Calculated properties

According to r2SCAN meta-GGA, decohesion between adjacent (100) planes in Al1 Fe1 (No. 221) (cut between atomic planes 1.42 Å apart, with Fe outermost on one side and Al on the other) (remark: a lower, probably false magnetic state was set aside) has a cleavage stress σ at an opening of 0.15 Å (unrelaxed) of 17.0 GPa, a cleavage stress σ at an opening of 0.3 Å (unrelaxed) of 28.3 GPa, a cleavage stress σ at an opening of 0.45 Å (unrelaxed) of 34.6 GPa, a cleavage stress σ at an opening of 0.6 Å (unrelaxed) of 37.6 GPa, a cleavage stress σ at an opening of 0.7 Å (unrelaxed) of 37.7 GPa and a cleavage stress σ at an opening of 0.8 Å (unrelaxed) of 37.6 GPa.

According to r2SCAN meta-GGA, (111) cleavage through a layer of substitutional In on Si sites in Si (No. 227) (1.95 In per nm² or 1 per 4 primitive cells of the plane, neutral cell, cut between atomic planes 2.36 Å apart) has a cleavage stress σ at an opening of 0.25 Å (unrelaxed) of 15.9 GPa, a cleavage stress σ at an opening of 0.45 Å (unrelaxed) of 20.1 GPa, a cleavage stress σ at an opening of 0.6 Å (unrelaxed) of 20.8 GPa, a cleavage stress σ at an opening of 0.65 Å (unrelaxed) of 20.7 GPa, a cleavage stress σ at an opening of 0.9 Å (unrelaxed) of 19.2 GPa and a cleavage stress σ at an opening of 1.4 Å (unrelaxed) of 12.9 GPa.

At the DFT (PBEsol) level, (0001) cleavage through a layer of substitutional Re on Co sites in Co (No. 194) (4.78 Re per nm² or 1 per 4 primitive cells of the plane, neutral cell, cut between atomic planes 1.98 Å apart) shows a cleavage stress σ at an opening of 0.25 Å (unrelaxed) of 30.6 GPa, a cleavage stress σ at an opening of 0.45 Å (unrelaxed) of 37.7 GPa, a cleavage stress σ at an opening of 0.54 Å (unrelaxed) of 38.4 GPa, a cleavage stress σ at an opening of 0.65 Å (unrelaxed) of 37.5 GPa, a cleavage stress σ at an opening of 0.9 Å (unrelaxed) of 32.3 GPa and a cleavage stress σ at an opening of 1.4 Å (unrelaxed) of 19.0 GPa.

According to r2SCAN meta-GGA, decohesion between adjacent (110) planes in Al3 Nb1 (No. 139) (D022 structure, cut between atomic planes 1.35 Å apart, with Al outermost on one side and Nb and Al on the other) (remark: r2SCAN probably overstates the clean faces' magnetism) has a cleavage stress σ at an opening of 0.15 Å (unrelaxed) of 16.0 GPa, a cleavage stress σ at an opening of 0.3 Å (unrelaxed) of 25.5 GPa, a cleavage stress σ at an opening of 0.45 Å (unrelaxed) of 30.3 GPa, a cleavage stress σ at an opening of 0.6 Å (unrelaxed) of 32.0 GPa, a cleavage stress σ at an opening of 0.65 Å (unrelaxed) of 32.1 GPa and a cleavage stress σ at an opening of 0.8 Å (unrelaxed) of 31.2 GPa.